DFT results

When the reaction O-H* + ZrCp(NMe2)3 → O-Zr(C5H5)(NMe2)2* + HNMe2 (ZrCp(NMe2)3 = (cyclopentadienyl)tris(dimethylamido)zirconium) at a full inhibitor layer of (dimethylamino)trimethylsilane (bound by SiMe3(NMe2) + H* → SiC3H9* + C2H7N; 2.5 per nm²) on a-HfO2 with a surface OH coverage of 6.7 per nm² (supercell area 1.19 nm², p_gas = 10 Pa) is calculated with transition-state theory on rev-vdW-DF2//r²SCAN+rVV10 (remark: not checked against measurements; a surface atom is drawn up, over an unknown barrier; an unconfirmed saddle; one patch of a glass that a learned potential made; other bonds change too; with estimated vibrations), the log10(net TOF / s⁻¹) at 150 °C, without competing reactions is -23.5, the log10(net TOF / s⁻¹) at 250 °C, without competing reactions is -20.0 and the log10(net TOF / s⁻¹) at 350 °C, without competing reactions is -17.7. We ran transition-state theory on HSE06-D3(BJ)//r²SCAN+rVV10 on the reaction O-H* + Ru(EtCp)2 → O-Ru(EtCp)* + EtCpH (Ru(EtCp)2 = bis(ethylcyclopentadienyl)ruthenium) at a full inhibitor layer of benzotriazole (bound by benzotriazole + OH* → C6H4N3* + H2O; 2.1 per nm²), less one molecule per cell, on a-SiO2 with a surface OH coverage of 4.1 per nm² (supercell area 1.45 nm², p_gas = 10 Pa) (remark: not checked against measurements; one patch of a glass that a learned potential made; the reference layer relaxed to a lower form; the slab has a lower form; with estimated vibrations) and found that its log10(net TOF / s⁻¹) at 150 °C, without competing reactions is -14.8, its log10(net TOF / s⁻¹) at 250 °C, without competing reactions is -11.2 and its log10(net TOF / s⁻¹) at 350 °C, without competing reactions is -8.8. When the reaction Ru(tmm)(CO)3 → Ru(tmm)(CO)2* + CO* (Ru(tmm)(CO)3 = tricarbonyl(trimethylenemethane)ruthenium) at a full inhibitor layer of phenol (bound by phenol → C6H5O* + ½ H2; 5.6 per nm²), less one molecule per cell, on clean TiN(100) (supercell area 1.78 nm², p_gas = 10 Pa) is calculated with transition-state theory on optB88-vdW//r²SCAN+rVV10 (remark: not checked against measurements; from a constrained structure, not a true saddle; the final products' energy is unknown; with estimated vibrations), the log10(net TOF / s⁻¹) at 150 °C, without competing reactions is -46.4, the log10(net TOF / s⁻¹) at 250 °C, without competing reactions is -38.0 and the log10(net TOF / s⁻¹) at 350 °C, without competing reactions is -32.2.